DFT results

Calculations on In2Ga2SeTe3 (Pmm2) (under an applied pressure of 1.5 GPa) with GGA-PBEsol yield a distance from gallium to the furthest atom in its first coordination sphere of 2.966 Å and a volumetric change of -2.636 %.
Calculations on WVSe2Te2 (P-6m2) with rev-vdW-DF2 yield a formation enthalpy of -0.37 eV atom⁻¹.
Calculations on Li3Gd2Os (P63/mmc) with PBE+U yield a largest single-site spin moment (m_max) of 7.000 Bohr magnetons.
Calculations on Ge2Al2O5 (P-3m1) with DFT-LDA yield a volume per atom of 10.7 Å3/atom.
With GGA-PBEsol, we obtain for Na2Cd3Te4 (P-43m) (under an applied pressure of 1.5 GPa) (remark: without LO-TO splitting) a highest-frequency Γ mode without LO–TO splitting of 241 cm-1.
Calculations on zinc orthostannate (Pbam) ((001) plane strained biaxially by -0.5%) with LAK yield a calculated smallest direct gap of 2.315 eV.
Calculations on chromium phosphide (Fm-3m) with GGA-PBEsol yield a net spin moment of 1.28 Bohr magnetons per atom.
Calculations on Fe7Co (Im-3m) with MEAM (force field) yield a volume per atom of 11.7 Å3/atom.